Calculated properties

An O atom (bonded to 3 In and 1 Ga; 3.30 Å from the defect) at an O vacancy with one H 4.2 Å away (charge -1; as H on metal; the missing O was bonded to 2 In and 2 Ga; the metals nearest to the vacant site are In at 1.6 Å, Zn at 1.8 Å, Ga at 1.9 Å, Ga at 3.1 Å and Ga at 3.6 Å) in amorphous oxide with a metal composition of In:Ga:Zn = 2:3:1 was studied in HSE06 on r2SCAN geometries (remark: such values missed their lab check; a learned potential made the glass; it may ionize in a larger cell; metals trap two of the electrons, and in HSE06 such forms are almost never as stable as charge +1), where its C_Q(¹⁷O) equals -1.86 MHz.

Within HSE06 on r2SCAN geometries, an O atom (bonded to 3 Ga; 3.08 Å from the defect) at an O vacancy with one H 3.9 Å away (charge -1; as H on metal; the missing O was bonded to 2 Ga and 2 Zn; the metals nearest to the vacant site are Ga at 1.4 Å, Ga at 1.7 Å, Ga at 2.1 Å, Ga at 3.0 Å and Ga at 3.6 Å) in amorphous Ga-Zn mixed oxide with a molar Ga-to-Zn ratio of 5:1 (remark: such values missed their lab check; a learned potential made the glass; metals trap two of the electrons) is found to have a C_Q(¹⁷O) of 5.50 MHz.

An O atom (bonded to 1 In and 3 Zn; 3.68 Å from the defect) at interstitial H (charge -1; as H on metal; nearest metals Zn at 1.6 Å, Zn at 1.7 Å, Ga at 2.5 Å, Zn at 2.5 Å and Ga at 3.0 Å) in amorphous In-Ga-Zn oxide (In:Ga:Zn = 2:1:3) was studied in r²SCAN (remark: such values missed their lab check; a learned potential made the glass; usually not the lowest form at this charge), where its C_Q(¹⁷O) equals 1.87 MHz and its quadrupolar asymmetry parameter η_Q equals 0.53.

Within LAK on r2SCAN geometries, an O atom (bonded to 3 In and 1 Zn at 2.11 to 2.26 Å) in amorphous In-Zn mixed oxide with a molar In-to-Zn ratio of 1:1 (defect-free quenched configuration #7) (remark: such values missed their lab check; a learned potential made the glass) is found to have a C_Q(¹⁷O) of 2.57 MHz.

Within r2SCAN with semicore states, an O atom (bonded to 1 In and 2 Ga at 1.85 to 2.19 Å) in amorphous In-Ga mixed oxide with a molar In-to-Ga ratio of 1:5 (defect-free quenched configuration #5) (remark: such values missed their lab check; a learned potential made the glass) is found to have a C_Q(¹⁷O) of 5.80 MHz.

Within r²SCAN, an O atom (bonded to 1 In and 3 Zn; 2.64 Å from the defect) at two interstitial H from a split H2 (charge 0; as one H on metal and a hydroxyl; the metals nearest to either H are Zn at 1.7 Å, In at 2.1 Å, In at 2.6 Å, In at 2.8 Å and In at 2.9 Å) in amorphous In-Zn oxide (In:Zn = 2:1) (remark: such values missed their lab check; a learned potential made the glass) is found to have a C_Q(¹⁷O) of -1.44 MHz and a quadrupolar asymmetry parameter η_Q of 0.53.

An O atom (bonded to 1 In and 2 Ga at 1.83 to 2.07 Å) in amorphous In-Ga mixed oxide with a molar In-to-Ga ratio of 1:2 (defect-free quenched configuration #4) was studied in LAK on r2SCAN geometries (remark: such values missed their lab check; a learned potential made the glass), where its C_Q(¹⁷O) equals 5.16 MHz.

An O atom (bonded to 1 In, 1 Ga and 1 Zn; 3.69 Å from the defect) at an O vacancy (charge 0; the missing O was bonded to 1 In, 1 Ga and 1 Zn; nearest metals Ga at 1.5 Å, In at 1.8 Å, Zn at 2.5 Å, Ga at 3.3 Å and Ga at 3.5 Å) in amorphous oxide with a metal composition of In:Ga:Zn = 1:4:1 was studied in LAK on r2SCAN geometries (remark: such values missed their lab check; a learned potential made the glass), where its C_Q(¹⁷O) equals 4.72 MHz.

Within HSE06 on r2SCAN geometries, an O atom (bonded to 4 Zn; 3.43 Å from the defect) at an O vacancy with one H 2.8 Å away (charge -1; as H on metal; the missing O was bonded to 2 Ga and 1 Zn; the metals nearest to the vacant site are Ga at 1.5 Å, Zn at 1.9 Å, Ga at 2.1 Å, Zn at 3.3 Å and Ga at 3.4 Å) in amorphous Ga-Zn mixed oxide with a molar Ga-to-Zn ratio of 1:1 (remark: such values missed their lab check; a learned potential made the glass; metals trap two of the electrons) is found to have a C_Q(¹⁷O) of 2.03 MHz.

Within HSE06 on r2SCAN geometries, an O atom (bonded to 3 Ga; 1.64 Å from the defect) at interstitial H (charge -1; as a hydroxyl; nearest metals Zn at 2.3 Å, Ga at 2.4 Å, Ga at 2.5 Å, Ga at 2.7 Å and Ga at 2.8 Å) in amorphous Ga-Zn mixed oxide with a molar Ga-to-Zn ratio of 2:1 (remark: such values missed their lab check; a learned potential made the glass; metals trap two of the electrons; includes a lasting rearrangement of the glass) is found to have a C_Q(¹⁷O) of 4.77 MHz.

Within LAK on r2SCAN geometries, an O atom (bonded to 1 Ga and 3 Zn; 2.58 Å from the defect) at an O vacancy holding two H (charge 0; as two H on metals; the missing O was bonded to 4 Zn; nearest metals Zn at 2.0 Å, Zn at 2.1 Å, Zn at 2.4 Å, Zn at 2.8 Å and Zn at 2.9 Å) in amorphous Ga-Zn mixed oxide with a molar Ga-to-Zn ratio of 1:5 (remark: such values missed their lab check; a learned potential made the glass; includes a lasting rearrangement of the glass) is found to have a C_Q(¹⁷O) of 2.70 MHz.

Within LAK on r2SCAN geometries, an O atom (bonded to 3 Ga; 2.38 Å from the defect) at interstitial H (charge -1; as H on metal; nearest metals Ga at 1.6 Å, Ga at 1.8 Å, Ga at 2.8 Å, Ga at 2.9 Å and Ga at 3.0 Å) in amorphous form of Ga2O3 (remark: such values missed their lab check; a learned potential made the glass; usually not the lowest form at this charge) is found to have a C_Q(¹⁷O) of 5.01 MHz.

An O atom (bonded to 2 In and 2 Zn; 2.47 Å from the defect) at an O vacancy with one H 2.0 Å away (charge -1; as H on metal; the missing O was bonded to 1 In, 1 Ga and 1 Zn; the metals nearest to the vacant site are Zn at 1.6 Å, Ga at 1.7 Å, In at 2.3 Å, Zn at 3.4 Å and In at 3.4 Å) in amorphous In-Ga-Zn oxide (In:Ga:Zn = 5:1:6) was studied in LAK on r2SCAN geometries (remark: such values missed their lab check; a learned potential made the glass; it may ionize in a larger cell; metals trap two of the electrons, and in HSE06 such forms are almost never as stable as charge +1), where its C_Q(¹⁷O) equals 3.81 MHz.

Within HSE06 on r2SCAN geometries, an O atom (bonded to 3 In and 1 Ga; 3.65 Å from the defect) at interstitial H (charge +1; as a hydroxyl; nearest metals In at 2.5 Å, In at 2.7 Å, In at 2.7 Å, In at 2.8 Å and In at 2.9 Å) in amorphous In-Ga mixed oxide with a molar In-to-Ga ratio of 2:1 (remark: such values missed their lab check; a learned potential made the glass; the sign means little, as η is near 1) is found to have a C_Q(¹⁷O) of 2.81 MHz.

An O atom (bonded to 2 In and 1 Ga at 1.88 to 2.11 Å) in amorphous In-Ga-Zn oxide (In:Ga:Zn = 3:2:1) (defect-free, quenched sample 7) was studied in LAK on r2SCAN geometries (remark: such values missed their lab check; a learned potential made the glass), where its C_Q(¹⁷O) equals 4.64 MHz.

An O atom (bonded to 2 Ga and 1 Zn at 1.82 to 1.94 Å) in amorphous oxide with a metal composition of In:Ga:Zn = 1:3:6 (defect-free quenched configuration #8) was studied in LAK on r2SCAN geometries (remark: such values missed their lab check; a learned potential made the glass), where its C_Q(¹⁷O) equals 3.95 MHz.

Within HSE06 on r2SCAN geometries, an O atom (bonded to 4 Zn; 3.10 Å from the defect) at interstitial H (charge +1; as a hydroxyl; nearest metals Zn at 2.4 Å, Zn at 2.5 Å, Zn at 2.6 Å, Zn at 2.7 Å and In at 2.7 Å) in amorphous In-Zn mixed oxide with a molar In-to-Zn ratio of 1:2 (remark: such values missed their lab check; a learned potential made the glass) is found to have a C_Q(¹⁷O) of -1.05 MHz.

An O atom (bonded to 2 Ga and 1 Zn; 3.84 Å from the defect) at an O vacancy (charge +2; the missing O was bonded to 2 In, 1 Ga and 1 Zn; nearest metals Ga at 2.1 Å, In at 2.3 Å, Zn at 2.6 Å, In at 3.1 Å and Zn at 3.3 Å) in amorphous oxide with a metal composition of In:Ga:Zn = 1:2:1 was studied in LAK on r2SCAN geometries (remark: such values missed their lab check; a learned potential made the glass; the sign means little, as η is near 1), where its C_Q(¹⁷O) equals -4.51 MHz.

An O atom (bonded to 3 In; 3.29 Å from the defect) at an O vacancy holding two H (charge +2; as one H on metal and a hydroxyl; the missing O was bonded to 3 In and 1 Ga; nearest metals In at 2.0 Å, In at 2.2 Å, Ga at 2.4 Å, In at 2.8 Å and In at 3.8 Å) in amorphous In-Ga mixed oxide with a molar In-to-Ga ratio of 1:1 was studied in r²SCAN (remark: such values missed their lab check; a learned potential made the glass), where its C_Q(¹⁷O) equals 5.02 MHz and its quadrupolar asymmetry parameter η_Q equals 0.44.

Within r²SCAN, an O atom (bonded to 1 In, 1 Ga and 2 Zn; 2.84 Å from the defect) at interstitial H (charge -1; as H on metal; nearest metals Zn at 1.8 Å, Zn at 1.8 Å, Zn at 2.5 Å, Zn at 2.7 Å and In at 3.0 Å) in amorphous oxide with a metal composition of In:Ga:Zn = 1:1:2 (remark: such values missed their lab check; a learned potential made the glass; usually not the lowest form at this charge) is found to have a C_Q(¹⁷O) of 2.07 MHz and a quadrupolar asymmetry parameter η_Q of 0.56.

Within HSE06 on r2SCAN geometries, an O atom (bonded to 1 In, 1 Ga and 2 Zn; to 1 Ga and 2 Zn without the defect; 3.94 Å from the defect) at interstitial H (charge -1; as H on metal; nearest metals Zn at 1.7 Å, Ga at 2.0 Å, Zn at 2.0 Å, Ga at 3.1 Å and Zn at 3.2 Å) in amorphous oxide with a metal composition of In:Ga:Zn = 2:1:2 (remark: such values missed their lab check; a learned potential made the glass; usually not the lowest form at this charge) is found to have a C_Q(¹⁷O) of 1.78 MHz.

Within HSE06 on r2SCAN geometries, an O atom (bonded to 2 In and 1 Ga; to 2 In, 1 Ga and 1 Zn without the defect; 2.20 Å from the defect) at interstitial H (charge +1; as a hydroxyl; nearest metals Zn at 2.4 Å, Ga at 2.7 Å, Zn at 2.8 Å, Ga at 2.8 Å and Zn at 2.9 Å) in InGaZnO4 in a low-density amorphous state at 5.53 g/cm³ (remark: such values missed their lab check; a learned potential made the glass; the sign means little, as η is near 1) is found to have a C_Q(¹⁷O) of 3.32 MHz.